| Compound | System | Functional | Remark | Result |
|---|---|---|---|---|
| near-interface V_O–F complex for HfO$_{2}$/SiO$_{2}$ on Si(001) | 0.1 Å from the upper (001) face of Si, interface 1, into amorphous SiO$_{2}$ | r2SCAN meta-GGA | one site in one model; not checked against measurements | binding energy (positive if bound) relative to a free F atom (charge 0 before and after) 4.00 eV; binding energy (positive if bound) relative to a free F atom (Fermi level at the VBM of Si) 4.63 eV; binding energy (positive if bound) relative to a free F atom (Fermi level at mid-gap of Si) 4.25 eV; binding energy (positive if bound) relative to a free F atom (Fermi level at the CBM of Si) 4.19 eV |
| V_O–F complex near the a-HfO$_{2}$/a-SiO$_{2}$ interface | z = 2.0 Å into amorphous HfO$_{2}$, with z = 0 at interface 1 | r2SCAN meta-GGA | one site in one model; not checked against measurements | binding energy (positive if bound) relative to a free F atom (Fermi level at the CBM of amorphous HfO2) 4.85 eV |
| near-interface O vacancy with F incorporated in an amorphous Al$_{2}$O$_{3}$/bixbyite In$_{2}$O$_{3}$(001) stack | z = 0.0 Å into amorphous Al$_{2}$O$_{3}$, with z = 0 at interface 2 | HSE06 hybrid DFT | one site in one model; a nearby site is lower; a lower state of another sort isn't counted; not checked against measurements | binding energy (positive if bound) relative to a free F atom (charge +1 before and after) 6.30 eV |
| O vacancy with added F near the interface of SiO$_{2}$ on the (001) surface of Si (model 3) | z = 0.4 Å into amorphous SiO$_{2}$, with z = 0 at interface 1 | r2SCAN meta-GGA | one site in one model; the passivant doesn't stay bonded at the defect; its rebonding leaves an atom further out short of a bond; its depth differs with its charge; not checked against measurements | binding energy (positive if bound) relative to a free F atom (charge 0 before and after) 4.75 eV; binding energy (positive if bound) relative to a free F atom (Fermi level at mid-gap of Si) 4.75 eV; binding energy (positive if bound) relative to a free F atom (Fermi level at the CBM of Si) 4.75 eV |
| carbon substituting for oxygen together with added fluorine near the amorphous Al$_{2}$O$_{3}$/amorphous InGaZnO$_{4}$ interface | z = 1.2 Å into amorphous InGaZnO$_{4}$, with z = 0 at interface 1 | r2SCAN meta-GGA | one site in one model; includes a wider rearrangement of the stack; an unsure charge correction; its depth differs with its charge; not checked against measurements | binding energy (positive if bound) relative to a free F atom (Fermi level at the VBM of amorphous InGaZnO4) 3.31 eV; binding energy (positive if bound) relative to a free F atom (Fermi level at mid-gap of amorphous InGaZnO4) 4.06 eV; binding energy (positive if bound) relative to a free F atom (Fermi level at the CBM of amorphous InGaZnO4) 4.82 eV |
| (N_O + F) near the a-SiO$_{2}$/a-InGaZnO$_{4}$ interface (model 2) | z = 1.5 Å into amorphous InGaZnO$_{4}$, with z = 0 at interface 1 | r2SCAN meta-GGA | one site in one model; the defect moves or rebonds away from this site; an unsure charge correction; includes a wider rearrangement of the stack; its depth differs with its charge; not checked against measurements | binding energy (positive if bound) relative to a free F atom (charge +4 before and after) 3.97 eV |
| Al on Ga's site with added F near the interface of amorphous HfO2 on amorphous InGaZnO4 | 2.9 Å into the amorphous InGaZnO4 from interface 1 | r2SCAN meta-GGA | one site in one model; its depth differs with its charge; not checked against measurements | binding energy (positive if bound) relative to a free F atom (Fermi level at mid-gap of amorphous InGaZnO4) 2.95 eV; binding energy (positive if bound) relative to a free F atom (Fermi level at the CBM of amorphous InGaZnO4) 3.71 eV |
| a regular Ge-Ge bond with added F near the interface of GeO2 on Ge(001) | 1.1 Å into the Ge from interface 1 | HSE06 hybrid DFT | one site in one model; not checked against measurements | binding energy (positive if bound) relative to a free F atom (charge 0 before and after) 2.86 eV; binding energy (positive if bound) relative to a free F atom (Fermi level at the VBM of Ge) 3.38 eV; binding energy (positive if bound) relative to a free F atom (Fermi level at mid-gap of Ge) 3.11 eV; binding energy (positive if bound) relative to a free F atom (Fermi level at the CBM of Ge) 3.45 eV |
| V_O–F complex near the a-La$_{2}$O$_{3}$/a-SiO$_{2}$ interface | z = 1.8 Å into amorphous La$_{2}$O$_{3}$, with z = 0 at interface 1 | HSE06 hybrid DFT | one site in one model; a nearby site is lower; a lower state of another sort isn't counted; includes a wider rearrangement of the stack; not checked against measurements | binding energy (positive if bound) relative to a free F atom (charge +1 before and after) 7.28 eV |
| interfacial N dangling bond backed by three Al, with F added, in Al$_{2}$O$_{3}$/Al$_{0.25}$Ga$_{0.75}$N(0001) | 1.3 Å into the Al$_{0.25}$Ga$_{0.75}$N from its (000-1) nitrogen-face interface with Al$_{2}$O$_{3}$ (interface 2) | HISS | one site in one model; the site was built around H, so may be tight; a lower structure may be missing; the passivant doesn't stay bonded at the defect; the defect moves or rebonds away from this site; not checked against measurements | binding energy (positive if bound) relative to a free F atom (charge -1 before and after) 2.54 eV; binding energy (positive if bound) relative to a free F atom (Fermi level at mid-gap of Al0.25Ga0.75N) 2.54 eV; binding energy (positive if bound) relative to a free F atom (Fermi level at the CBM of Al0.25Ga0.75N) 4.70 eV |
| indium dangling bond with two P neighbours and one O neighbour plus an added F atom, near an Al$_{2}$O$_{3}$/InP(001) (In-terminated) interface | 0.4 Å into the InP from interface 1, its upper cation-terminated (001) face against Al$_{2}$O$_{3}$ | HISS | one site in one model; the site was built around H, so may be tight; a lower structure may be missing; the passivant also bonds to other atoms; not checked against measurements | binding energy (positive if bound) relative to a free F atom (charge 0 before and after) 5.18 eV; binding energy (positive if bound) relative to a free F atom (Fermi level at the CBM of InP) 5.18 eV |
| V_O–F complex near the a-Al$_{2}$O$_{3}$/a-SiO$_{2}$ interface | z = 0.5 Å into amorphous Al$_{2}$O$_{3}$, with z = 0 at interface 2 | HSE06 hybrid DFT | one site in one model; not checked against measurements | binding energy (positive if bound) relative to a free F atom (charge 0 before and after) 4.92 eV; binding energy (positive if bound) relative to a free F atom (Fermi level at the CBM of amorphous Al2O3) 6.33 eV |